First-principles data

At the CCSD(T)//ωB97X-D3(BJ) level, the gas-phase dissociative ionization e⁻ + CHBrI2 → CHI2 + Br⁺ + 2 e⁻ shows a 0 K thermochemical threshold energy of 14.13 eV.
According to optB88-vdW//rev-vdW-DF2, NH3 adsorbed on Ru(0001) precovered with 1.9 (EtCp) per nm² (1.59 nm² cell) (remark: the same calculation in rev-vdW-DF2 missed its lab check on clean surfaces; the clean surface's cell may differ in width) has a change in adsorbate binding energy from the clean surface (positive = weakened, negative = strengthened) of 0.37 eV.